Simulation summary

According to r2SCAN, orthorhombic Li2TaNbO4 (Pmma, #51) has a computed band gap of 1.94 eV.

According to r²SCAN+rVV10, sulvanite-type copper tantalum telluride (temperature: 300) has a lattice thermal conductivity along the most conductive direction at 300 K (BTE, r2SCAN) of 5.07 W m-1 K-1, an isotopically pure average lattice thermal conductivity at 300 K (r2SCAN, BTE) of 5.14 W m-1 K-1, a Γ_4ph/Γ_total of heat-carrying phonons at 300 K (r2SCAN, BTE) of 8.3 %, a thermal-conductivity-weighted median phonon mean free path at 300 K from r2SCAN BTE calculations of 85.5 nm, a κph,a (300 K, r2SCAN BTE) of 5.07 W m-1 K-1 and a b-axis κl at T = 300 K obtained by solving the BTE with the r²SCAN functional of 5.07 W m-1 K-1.

At the r2SCAN level, a (001) slab of tetragonal ordered Mg0.5Hg0.5S (P-4m2, #115) shows a γ_surf of 0.26 J m⁻².

According to r2SCAN, a (10-13) slab of hexagonal CaInSn (P63mc, #186) has a γ_surf of 0.52 J m⁻².

According to PBEsol, a (114) slab of tetragonal Mg5Si3 (I4/mcm, #140) has a γ_surf of 0.84 J m⁻².

According to r2SCAN, rhombohedral CaLa2Si2S2 (R-3m, #166) has a calculated density of 4.45 g/cm^3, an energy above the convex hull of competing phases of -8 meV per atom, a cohesion energy of 5.32 eV atom⁻¹ and a Fermi-level density of states of 0.23 per eV per atom.

At the r²SCAN+U level, orthorhombic PbFe2O4 (Ama2, #40) shows a formation energy per atom of -1.55 eV atom⁻¹.

At the r2SCAN level, a (210) slab of cubic Li2IrAs (F-43m, #216) shows a γ_surf of 0.66 J m⁻².